Calculations on HfLi2Ag2Hg (space group Cm, no. 8) with TM (remark: doubtful: it includes the strain energy of another functional's geometry) yield a formation energy of 0.02 eV per atom.
With SOGGA11, we obtain for CeCoSiH (space group P4/nmm, no. 129) a formation energy of -0.54 eV per atom.
With MACE-MPA-0 (machine-learned potential), we obtain for YSi3 (space group Cmcm, no. 63) a formation energy of -0.33 eV per atom.
With PBEsol, we obtain for PtAuAl (space group Cmme, no. 67) (m/n superlattice, m = 2, n = 2) a formation energy of -0.56 eV per atom.
Calculations on MnPd2Pt2Ni3 (space group P4/nmm, no. 129) (m/n superlattice, m = 2, n = 2) with PBEsol yield a formation energy of -0.11 eV per atom.
With PBEsol, we obtain for Fe3Ir (space group P63/mmc) a formation energy of -0.08 eV per atom.
Calculations on CVMo (space group P-3m1) (2 + 2 superlattice) with PET-MAD-S 1.6 (machine-learned potential) yield a formation energy of -0.36 eV per atom.
Calculations on Hf2Zr2CN2 (space group P2, no. 3) (m/n superlattice, m = 2, n = 2) with PBEsol yield a formation energy of -1.42 eV per atom.
Calculations on CoRhIn4 (space group Pmmm, no. 47) (m/n superlattice, m = 1, n = 1) with vdW-DF-cx yield a formation energy of -0.09 eV per atom.
With PBEsol, we obtain for Fe4MnCoPt2 (space group P-6m2, no. 187) (m/n superlattice, m = 1, n = 1) (remark: doubtful) a formation energy of 0.05 eV per atom.
Calculations on RbHTe (space group P21/m, no. 11) with r²SCAN yield a formation energy of -0.65 eV per atom.
Calculations on Nb2Co4AlGa (space group P4/mmm, no. 123) (m/n superlattice, m = 1, n = 1) with PBEsol yield a formation energy of -0.40 eV per atom.